Calculated properties

1. Sr3(BO3)P in P63/mmc: r²SCAN high-frequency dielectric constant ε_∞ (r2SCAN) 4.39
2. Ga2Hf5N3 in R-3m: Eliashberg theory (on r2SCAN's linear response, with PBEsol's spin-orbit correction) Sommerfeld constant from r2SCAN with any spin-orbit coupling correction included 10.11 mJ/(mol K²), anisotropic Eliashberg Tc with the r2SCAN functional (incl. SOC correction, if any) 0.6 K, total EPC strength 0.43, r2SCAN superconducting transition temperature from isotropic Eliashberg theory including any spin-orbit correction 0.6 K, London magnetic penetration depth of the defect-free crystal (r2SCAN plus any SOC correction) 73 nm, coherence length ξ of the defect-free superconductor from r2SCAN, with any correction for spin-orbit interaction 747 nm